First-principles data

At the DD-PBE0 level, V_O defect in amorphous In-Zn oxide, In/Zn = 5/1 (remark: a learned potential made the glass; not checked against measurements; some of its traps are shallow in r2SCAN, and may ionise in a larger cell) shows a standard deviation over samples of the transition level (+2/0, between each charge's most stable site) of 0.14 eV. At the HSE06 on r2SCAN geometries level, an O atom (bonded to 2 In and 1 Zn at 1.92 to 2.08 Å) in amorphous In-Zn oxide (In:Zn = 1:2) (defect-free, quenched sample 2) (remark: such values missed their lab check; a learned potential made the glass) shows a quadrupole coupling C_Q of ¹⁷O of 4.07 MHz. According to scalar-relativistic CCSD(T), the chromium–lutetium neutral-atom pair in isolation (head-on approach along the lowest potential curve found, at the stated c.m. energy) (remark: not checked against measurements) has a distance of closest approach (at 30 eV) of 1.283 Å, a distance of closest approach (at 100 eV) of 1.037 Å, a distance of closest approach (at 300 eV) of 0.830 Å, a distance of closest approach (at 1000 eV) of 0.620 Å and a distance of closest approach (at 3000 eV) of 0.4474 Å. According to B2GP-PLYP-D3(BJ)//ωB97X-D3(BJ), the gas-phase dissociation GeMe3(dmae) → GeMe2(dmae) + CH3 (dmae: 2-dimethylaminoethoxo) (remark: not checked against measurements) has a bond dissociation energy at 0 K of 3.28 eV. At the RPBE level, diffusion of the Al self-interstitial along the coincidence interface of CoAl(110) with Si-terminated 3C-SiC(111) (periodic interface cell with 8:11 surface cells, 12.4° between the lattices, SiC strain 3.1% × -3.3%) (remark: the same calculation in r2SCAN missed its lab check; an idealized interface; metastable, as the host can rebuild around the defect; the host has moments that may be an artifact; not relaxed in its magnetic state; may depend on the cell's width; the interface was relaxed in a higher electronic state) shows a migration barrier (along [001]) of 1.55 eV. At the rev-vdW-DF2 level, Br in place of one Al atom 2.2 Å below the Al/Rh-terminated RhAl(110) surface shows a height of Br above the clean surface's top atoms of -1.88 Å, a displacement of Br from the lattice site of 0.31 Å, a distance from Br to the nearest Rh of 2.39 Å, a Bader charge of Br of -0.15 e and a largest displacement of a host atom of 0.21 Å. According to TASK, a stack of SiO2 on Si3N4 (int. 2) (remark: one small model of the interface; the same calculation in HSE06 missed its lab check) has a valence band offset (VBM of amorphous Si3N4 less that of amorphous SiO2) of 2.29 eV and a conduction band offset (CBM of amorphous SiO2 less that of amorphous Si3N4) of 1.70 eV. According to harmonic transition-state theory on rev-vdW-DF2, MoCl5* + B* → MoCl4* + BCl* on Mo(110) (23.2 B/nm² precoverage) (cell cross-section 1.12 nm^2) (remark: this method missed its lab check on clean surfaces' barriers; the barrier may be too low, as DFT didn't follow the whole path; DFT didn't follow the whole path) has a log10 of the forward rate constant in s⁻¹ (200 °C, per site at unit coverages) of 8.4, a log10 of the forward rate constant in s⁻¹ (300 °C, per site at unit coverages) of 9.1 and a log10 of the forward rate constant in s⁻¹ (400 °C, per site at unit coverages) of 9.6. At the PBEsol ΔSCF on r2SCAN+rVV10 geometries level, a C atom (in C4H10O2Si; bonded to 2 H, O and C; one of 2 alike) of the adsorbed product of the step O-H* + O-Si(OEt)3* → (O)2Si(OEt)2* + EtOH (earlier: Si(OEt)4 binds at O-H and loses OEt as EtOH) on a-SiO2 with OH coverage of 4.1 nm⁻² (adsorbed at an areal density of 0.69/nm²) (remark: its lab check passed, but had no case like this; one small patch, and a learned potential made the glass; the surface is metastable, as it has a lower form; the product may have lower forms) shows a core-level C 1s binding energy (from the vacuum level of the adsorbate-free surface, calibrated to one measured line) of 292.17 eV. According to DD-PBE0 on HSE06 geometries, the Co_i defect in Si (charge +1, spin 1, about Td symmetry, nucleus: Si with 4 Si at 2.36 to 2.39 Å and 1 Co at 2.74 Å, 2.74 Å from the atom with the most spin, mean of 6 alike) (remark: the isotropic part lacks core polarization) has an isotropic ²⁹Si hyperfine coupling a of -7.85 MHz and an axial ²⁹Si hyperfine coupling b (A∥ = a + 2b) of -1.30 MHz. According to HISS, interstitial O in amorphous In-Ga-Zn oxide (In:Ga:Zn = 2:1:3) (at a site where it rests at charge 0 as a peroxide ion, with O bonded to Zn at 1.99 Å, Zn at 2.01 Å, Zn at 2.41 Å, and O bonded to Zn at 2.05 Å, Zn at 2.18 Å, In at 2.27 Å) (remark: a learned potential made the glass; not checked against measurements, and a related check on crystals missed; one site in one model; includes a lasting rearrangement of the glass) has a transition level below conduction band (0/-2) of 0.94 eV and a transition level above valence band (0/-2) of 2.05 eV. At the r2SCAN+rVV10 level, thiophene adsorbed on bare β-Mo2N(001) (undissociated, 0.69 molecules/nm²) (remark: the surface is metastable, as it has a lower form) shows a shortest bond from adsorbate S to surface Mo of 2.52 Å, a shortest bond from adsorbate C to surface Mo of 2.24 Å, a largest change in S-C bond length on adsorption of 0.141 Å, a largest change in C-C bond length on adsorption of 0.114 Å and a largest change in C-H bond length on adsorption of 0.013 Å. According to PBEsol ΔSCF on r2SCAN+rVV10 geometries, a Ru atom (bonded to 7 C, and to 2 Al of the surface) of intact adsorbed tricarbonyl(1,3-cyclohexadiene)ruthenium on bare RuAl(110) (coverage 1.00 per nm²) (remark: its lab check passed, but had no case like this; its calibration, in a metal, may not carry over; less sure for a transition metal in a compound) has a core-level Ru 3d5/2 binding energy (from the Fermi level, calibrated to one measured line) of 280.22 eV. At the ωB97M-V//ωB97X-D3(BJ) level, the gas-phase dissociation Te(SiMe3)2⁻ → Te(SiMe3)⁻ + SiMe3 (remark: not checked against measurements; the ion is at best metastable) shows a dissociation energy at 0 K of 0.44 eV. At the TASK level, oxygen-vacancy–sulfur complex near the interface of an amorphous Al2O3 film on amorphous InGaZnO4 (z = 0.2 Å into amorphous InGaZnO4, with z = 0 at interface 1) (remark: one site in one model; shallow levels aren't counted; includes a wider rearrangement of the stack) shows a stable charge with the Fermi level at the VBM of amorphous InGaZnO4 of 4 e and a stable charge with the Fermi level at the CBM of amorphous InGaZnO4 of 0.00 e. According to harmonic transition-state theory on r2SCAN+rVV10//rev-vdW-DF2, the reaction CH3C* → CH2C* + H* on Ru(10-11) (remark: the same calculation in rev-vdW-DF2 missed its lab check on barriers) has a log10 of the forward rate constant in s⁻¹ (200 °C) of 7.2, a log10 of the forward rate constant in s⁻¹ (300 °C) of 8.1, a log10 of the forward rate constant in s⁻¹ (400 °C) of 8.8 and a log10 of the backward rate constant in s⁻¹ (300 °C, per site at unit coverages) of 7.4. At the scalar-relativistic r2SCAN level, the chlorine–titanium neutral-atom pair in isolation (lowest-lying state found, taken as positive with the positive pole at Ti) shows a dipole moment (1.8 Å apart) of 1.64 D and a dipole moment (2 Å apart) of 2.52 D. At the r2SCAN+rVV10 level, anatase TiO2 with 2 Al for Ti and 2 Cl for O in 8 formula units (lowest arrangement found, stress-free, space group P-1, the ideal anatase cell's axes a ≤ b) (remark: not checked against measurements) shows a lattice constant a of 3.705 Å, a lattice constant b of 3.707 Å, a lattice constant c of 11.334 Å, a volume per formula unit of 38.64 Å³ and a largest deviation of a cell angle from 90° of 6.8 degrees. At the transition-state theory on CCSD(T)//PBE0-D3(BJ) level, the gas-phase reaction PH2(OiPr) → PH + iPrOH (remark: not checked against measurements; the products need a change of spin) shows a log10 of the high-pressure rate constant in s⁻¹ (200 °C) of -15.8, a log10 of the high-pressure rate constant in s⁻¹ (300 °C) of -10.6 and a log10 of the high-pressure rate constant in s⁻¹ (400 °C) of -7.0. At the r2SCAN+rVV10 level, ZrO2:Ba (Pca2₁, 3.12% cation-site substitution, 1.56% of O sites vacant for charge balance) (Zr31BaO63 SQS (one configuration), (001) film strained biaxially by -1%, collective polarization reversal, o-t-o path) (remark: not checked against measurements; the reversed state isn't stable) shows a barrier to reach the tetragonal phase of 41.5 meV per formula unit. At the ωB97M-V/C-PCM//B3LYP-D4 level, the aqueous-phase reaction of HF with SiH(NH2)2–NHSiH3 (hydrogen-rich nitride or polysilazane cluster model) that breaks the Si–N bond (3 additional explicit H₂O, etchant at 1 mol L⁻¹, associative reaction path) (remark: this method missed its lab check) shows a Gibbs energy of the fourth intermediate relative to the separated reactants (adduct, 25 °C) of -14.3 kJ/mol, a Gibbs energy of the fifth transition state relative to the separated reactants (Si-N breaks and H transfer, 25 °C) of -3.4 kJ/mol and a Gibbs energy of the product complex relative to the separated reactants (25 °C) of -85.9 kJ/mol. At the rev-vdW-DF2 on r2SCAN+rVV10 geometries level, the reaction Ti-O + H2 → Ti-H + H-O of one molecule with one Ti-O bond in TiO2 (amorphous) (one scissile bond of 1.87 Å selected for a low-lying transition state, with 5 O around the target Ti and 3 Ti around the leaving O, whose other bonds are at 101° and 124° to it) (remark: not checked against measurements; a learned potential made the glass; other bonds change too; the search is unsure in glasses with a metal) shows an energy of the molecule beside the bond before it reacts (relative to the free gas and the empty glass) of 0.77 eV. At the rev-vdW-DF2//r2SCAN+rVV10 level, the reaction O-H* + HfCp(NMe2)3 → O-Hf(NMe2)3* + CpH (HfCp(NMe2)3 = (cyclopentadienyl)tris(dimethylamido)hafnium) on hydroxylated monoclinic ZrO2(-111), with 4.5 bridging OH per nm² (1.33 nm² cell) (remark: r2SCAN+rVV10 missed its lab check on barriers; a lower, reacted state exists; includes a rearrangement of the surface; other bonds change too) shows an activation barrier (from the adsorbed state) of 0.55 eV. At the r2SCAN+rVV10 level, the reaction P-O + H2O → P-OH + H-O of one molecule with one P-O bond in BPSG oxide with atomic ratios B/Si = 3/14 and P/Si = 2/14 (simulation cell Si28B6P4O75) (for cleavage of one typical 1.56 Å bond between the P under attack (bound to 4 O) and the departing O (bound to 1 P and 1 Si, bond angle 151°)) (remark: this method missed its lab check on reaction energies; the glass is a bond-switching model) shows a free energy of reaction (each gas at 1 bar, 25 °C) of -0.02 eV, a free energy of reaction (each gas at 1 bar, 400 °C) of 0.59 eV and a free energy of reaction (each gas at 1 bar, 900 °C) of 1.37 eV.